HISS run on O interstitial near the amorphous Al2O3/amorphous In3GaZn2O8 interface, 2.8 Å into the amorphous In3GaZn2O8 from interface 1, bonded to 1 In + 1 O + 1 Zn at charge +2, bonded to 1 Al + 2 In + 1 Zn at charge -2, Fermi level at the VBM of amorphous In3GaZn2O8, against O2 molecules (remark: one site in one model; not checked against measurements) finished: E_f (q = +1) = -1.27 eV
PBEsol on HSE06 geometries run on 4H-silicon carbide, Ga incorporated on the Si sublattice paired with Cl incorporated on the C sublattice, 4H polytype, charge -1, spin 1/2, on the hexagonal site of C and the hexagonal site of Si, about C1 symmetry, nucleus: Si with 3 C at 1.83 to 1.84 Å, 1 Cl at 2.45 Å and 3 Si at 2.63 to 2.64 Å, with the most spin finished: spin-up minus spin-down electron count in the atom's Voronoi cell = 0.234 electrons
r2SCAN run on lead telluride (Fm-3m), (111) cleavage, cleaved between atomic layers 1.89 Å apart, one surface Te-terminated and the other Pb-terminated (remark: not checked against measurements) finished: σ_max of the rigid traction–separation curve = 9.99 GPa, displacement jump at peak traction = 0.97 Å
HSE06-D3(BJ)//r²SCAN+rVV10 run on hydroxylated rutile SnO2(110) with 4.7 terminal OH and 4.7 bridging OH per nm², reaction O-H* + In(acac)3 → O-In(acac)2* + Hacac (first ligand exchange), 1.29 nm² slab cell (remark: r2SCAN+rVV10 missed its lab check on barriers; crowded by its periodic images; sensitive to the slab's thickness; the saddle may be that of another motion) finished: activation barrier relative to the adsorbed state = 0.21 eV, apparent activation energy (TS relative to the separated reactants) = -1.37 eV, ΔE‡_rev (referenced to an intermediate) = 0.20 eV
r²SCAN+rVV10 run on SiH2Cl2 on the fluorinated (111) surface of bixbyite In2O3 carrying 10.1 F atoms per nm², coverage 0.56 per nm², reacted: split into SiH2FCl (with F from the surface, unbound) and Cl (on In), 1 Si-Cl bond opened (remark: not checked against measurements; one of several forms of this termination; other products may be lower) finished: adsorption energy of the reacted state relative to the gas-phase molecule (negative if exothermic) = -1.48 eV
r²SCAN+rVV10 run on InGaZnO4 (amorphous, surface OH: 6.9 nm⁻²), band of the bend of OH bonded to In and Zn (the lower in wavenumber of 2 such; one mode per cell) at the reacting site before the step O-H* + O-SiH2(NEt2)* → (O)2SiH2* + HNEt2 (earlier: SiH2(NEt2)2 binds at O-H and loses NEt2 as HNEt2), lateral cell size 1.2 nm² (remark: not checked against measurements; one small patch, and a learned potential made the glass; less sure, as it couples to atoms that were held) finished: integrated IR absorption intensity per cell, polarised along the surface normal = 4.6 km/mol
HSE06 run on monoclinic ZrO2 (P21/c), Si on Zr's site next to Ti on Zr's site, charge +1, spin 1/2, about C1 symmetry, nucleus: Zr with 7 O at 2.04 to 2.28 Å, 2.18 Å from the atom with the most spin (remark: a lower, rearranged state exists) finished: e²qQ/h (⁹¹Zr) = -31.0 MHz, EFG asymmetry (V_xx − V_yy)/V_zz = 0.20, spin-up minus spin-down electron count in the atom's Voronoi cell = -0.003 electrons, net s-electron spin within the atom's projector augmented-wave sphere = -0.001 electrons, integrated d spin density inside the atomic PAW sphere = -0.004 electrons
HSE06 at r²SCAN's lattice run on boron nitride (F-43m), vacancy on the B sublattice paired with Si incorporated on the B sublattice, charge 0, Cs symmetry, atom: the defect's Si, with 4 N as neighbours finished: highest single-atom vibrational wavenumber with all other atoms frozen = 749 cm^-1